Computed values

HSE06 predicts that a Si vacancy near the interface of SiO2 on the polar faces of 4H-SiC (model 3) (0.6 Å into the 4H-SiC from interface 1, the Si face, (0001), of 4H-SiC against SiO2, at a site bonded to 3 C + 1 O) (remark: one site in one model; the defect moves or rebonds away from this site) has a net spin moment of the cell at charge 0 of 2 μ_B, a shortest distance between C atoms on opposite sides of the vacancy, charge state 0 of 1.47 Å and a largest atomic Hirshfeld spin population, on C, charge state 0 of 1.11 μ_B.
HSE06 ΔSCF on r2SCAN+rVV10 geometries gives a surface N atom (bonded to H and Al, and to Ta of the adsorbate; accepting an H bond from N, donating an H bond to N; level with the adsorbate-free surface's top heavy atom) beside the adsorbed product of the step N-H* + N-Ta(NH2)4* → (N)2Ta(NH2)3* + NH3 (earlier: TaCl5 binds at N-H and loses Cl as HCl, then NH3 replaces the grafted group's Cl with NH2, releasing HCl (four times)) on AlN(10$\bar{1}$0) with coadsorbed NH$_2$ and H, one on each first-layer Al and N atom, respectively (at a coverage of 1.08/nm²) (remark: its lab check passed, but had no case like this; one NH2 had gained or lost an atom beforehand, which the equation doesn't show; the product may have lower forms) a N 1s BE (vs. E$_{vac}$ of the adsorbate-free surface, one-point calibration to experiment) of 400.73 eV and a binding energy offset of the nitrogen 1s photoemission peak from the substrate's own peak of -0.21 eV.
DD-RSH-CAM predicts that an interstitial Pt atom in α-Bi$_2$Se$_3$ (remark: a lower state may be missing; a further charge may be stable; a charge may not be stable; this method missed its lab check) has a most positive thermodynamically stable charge state of 4 e.
ωB97M-V//ωB97X-D3(BJ) predicts that gaseous Ni(OH)(dmamp) (name: (1-dimethylamino-2-methyl-2-propoxo)(hydroxo)nickel) (remark: spin-contaminated) has a contribution of oxygen 2p atomic orbitals to the molecular orbital that loses an electron on vertical ionization of 30 %, a contribution of nickel 3d atomic orbitals to the molecular orbital that loses an electron on vertical ionization of 28 %, a contribution of nitrogen 2p atomic orbitals to the molecular orbital that loses an electron on vertical ionization of 23 %, a contribution of nickel 4s atomic orbitals to the molecular orbital that loses an electron on vertical ionization of 6 %, a contribution of hydrogen 1s atomic orbitals to the molecular orbital that loses an electron on vertical ionization of 5 % and a root-mean-square radius of the orbital emptied on vertical ionisation of 1.8 Å.
rev-vdW-DF2//r2SCAN+rVV10 gives the removal of one surface atom as SiI2(g) on initially clean Si(100)-p(2×2) with buckled dimers after adsorption of 10.2 I atoms per nm² (lateral cell area of 1.18 nm²) (remark: not checked against measurements; a rebuilt layer, which a real surface needn't reach; an upper bound) a minimum removal energy over the sites sampled, any ligands coming from the surface of 1.02 eV.
r2SCAN with HSE06 band edges predicts that a Pt dopant on a W site in WO$_3$ (space group P2$_1$/c) (growth conditions chosen to minimise the dopant's formation energy, chemical potentials of 0 eV (Pt) and -5.96 eV (W) referenced to the elements) (remark: not checked against measurements) has a formation energy at the VBM for charge state +4 of 0.66 eV, a formation energy at the VBM for charge state +2 of 2.30 eV, a formation energy at the VBM for charge state +1 of 2.96 eV, a formation energy at the VBM for charge state 0 of 3.99 eV, a formation energy at the VBM for charge state -1 of 5.16 eV and a formation energy at the VBM for charge state -2 of 6.74 eV.
r2SCAN on HSE06 geometries predicts that Zn on Hf's site in HfZrO4 (space group Pc) (polar orthorhombic phase, Hf and Zr in alternate (001) planes, charge -1, spin 1/2, about C1 symmetry, nucleus: O with 1 Zn at 2.09 Å, 1 Hf at 2.26 Å and 1 Zr at 2.28 Å, with the most spin) (remark: this charge is never the stable one; in a test radical the isotropic part was over 25% off the all-electron value) has a ¹⁷O A$_{iso}$ of -93.9 MHz and an anisotropic ¹⁷O hyperfine coupling constant b (A∥ = a + 2b) of -115 MHz.
PBEsol gives antisite disorder in CoSi2 (space group Fm-3m) (long-range order parameter 0.50, where 1 is ordered and 0 random, begun with parallel moments) (remark: the lattice partly rebuilt itself on relaxing; a cell changed shape, which a film might not allow; not fully relaxed) a rough proportion of the projected density of states (PDOS) at the Fermi energy due to cobalt of 82 % and a rough proportion of the projected density of states (PDOS) at the Fermi energy due to silicon of 18 %.
r2SCAN+rVV10 gives a Co atom (bonded to 7 C, and to Ge of the surface) of intact adsorbed CoCp(CO)2 on bare Ge(100) slab with p(2×2) dimer buckling (at a coverage of 0.78/nm²) a smallest bond length d(Co–C) of 1.74 Å, a longest Co–C bond length of 2.10 Å, a Co–Ge(surf) bond length of 2.60 Å and a height above the topmost non-hydrogen atom of the adsorbate-free surface of 2.0 Å.
HSE06 predicts that the complex formed by an Y dopant on a Hf site and a Zr dopant on a Hf site in monoclinic HfO$_2$ (charge +1, spin 1, about C1 symmetry, nucleus: O with 2 Hf at 2.10 to 2.12 Å, 1 Y at 2.25 Å and 1 O at 2.27 Å, 2.65 Å from the atom with the most spin) has a p-orbital spin population in the atom's PAW sphere of 0.413 electrons.
HSE06 on r2SCAN geometries gives a Ga atom (bonded to 4 O; 3.88 Å from the defect) at an O vacancy holding two H (charge 0; as two H on metals; the missing O was bonded to 3 In and 1 Ga; nearest metals Ga at 1.9 Å, In at 2.3 Å, In at 2.4 Å, In at 2.8 Å and Zn at 3.3 Å) in amorphous InGaZnO4 of low density (5.53 g/cm³) (remark: such values missed their lab check; a learned potential made the glass; includes a lasting rearrangement of the glass) a ⁷¹Ga C_Q of 21.9 MHz.
r2SCAN gives a Ga atom (bonded to 4 O; 3.97 Å from the defect) at interstitial H (charge -1; as a hydroxyl; nearest metals Zn at 2.5 Å, Ga at 2.5 Å, Zn at 2.6 Å, Ga at 2.7 Å and Zn at 2.8 Å) in amorphous In-Ga-Zn oxide (In:Ga:Zn = 1:1:2) (remark: not checked against measurements; a learned potential made the glass; metals trap two of the electrons, and in HSE06 such forms are almost never as stable as charge +1; includes a lasting rearrangement of the glass; without the cell's charged background, about 0.2 eV higher per unit of positive charge; with the core hole its sign may differ) a Ga 1s XPS binding energy shift (initial-state approximation) referenced to the mean of all Ga sites in the defect-free film of 0.23 eV and a defect-induced initial-state shift in the Ga 1s binding energy of the same atom of -0.14 eV.